compound	case	theory	remark	result
P on Si's site with added H near the interface of HfO2/SiO2 on Si(001)	3.1 Å into the Si from interface 1, the upper (001) face of Si against SiO2	HSE06 hybrid DFT	one site in one model; the passivant doesn't stay bonded at the defect; not checked against measurements	passivation reaction energy ΔE<sub>r</sub> (products minus reactants, H<sub>2</sub> molecules as the atom reservoir, E<sub>F</sub> at mid-gap of Si) 0.91 eV
N_O-H complex near the a-SiO<sub>2</sub>/a-InGaZnO<sub>4</sub> interface	6.3 Å into the amorphous InGaZnO4 from interface 2	HISS	one site in one model; includes a wider rearrangement of the stack; an unsure charge correction; its depth differs with its charge; the passivant doesn't stay bonded at the defect; not checked against measurements	DFT reaction energy of passivation against H<sub>2</sub> molecules, E<sub>F</sub> at mid-gap in amorphous InGaZnO<sub>4</sub> (negative values exothermic) -2.19 eV